1. Hg₅TeSe₄ (space group R3m): r2SCAN+rVV10 modulus of rigidity 12 GPa, Young's modulus of elasticity 34 GPa
2. Lu7Bi8AlO32 (space group C2), (11-1) surface: r2SCAN (remark: may be polar) surface energy 0.9 J/m^2
3. zinc-blende cadmium(II) telluride: r2SCAN+rVV10 ΔHf -0.5 eV/atom [measured: formation enthalpy -92.47 kJ/mol]
4. Y2Au2Zn15 (space group R-3m): r2SCAN total magnetic moment per atom 0.0 μB per atom
5. GdRu₄Sn₄Sb₂ (space group I4̄2m): r2SCAN (remark: the magnetic order is undecided) highest magnetic moment on any atom 7.07 μB, saturation magnetic polarisation Js 0.00 T, Fermi-level spin polarization magnitude 0.00 %, energy of the lowest non-ferromagnetic order relative to the ferromagnetic state -1 meV per magnetic atom
6. CuAl31Bi16Sb16 (space group C2): HSE06 calculated bandgap 0.0 eV
7. HgAl₂S₂ (space group R3̄m): vdW-DF3-opt2 volume 24 A^3/atom
8. Mg₂AuZn (space group P2₁/m): r2SCAN volume 18 A^3/atom
9. PbSnTe₂ (space group P4/mmm): r2SCANh total magnetic moment per atom 0.0 μB per atom
10. Mg₃Au₄Zn (space group Im3̄m): r2SCAN total magnetic moment per atom 0.0 μB per atom
11. Ra₅ScO₆ (space group C2/m): r2SCAN total magnetic moment per atom 0.0 μB per atom
12. rock-salt burnt lime (210): the study of adsorption in HSE06 (starting from r2SCAN's structures) F adsorption energy (HSE06) 0.242 eV
13. ZrNb3C4 (space group Cmmm), neutral C vacancy: r2SCAN change in net magnetic moment per vacancy 0.00 μB
14. MgZr₅N₆ (space group C2/m): PBEsol total magnetic moment per atom 0.0 μB per atom
15. ScZrMnNi₃ (space group R3m): r2SCAN density 7.13 g/cm^3, signed distance to the hull of all other phases (positive above) 17 meV/atom, cohesive energy Ec 4.88 eV/atom, density of states at the Fermi energy 0.77 per eV per atom
16. Ag2CdSnSe3S (space group Pc): r2SCAN+rVV10 modulus of rigidity 12 GPa, Young's modulus of elasticity 33 GPa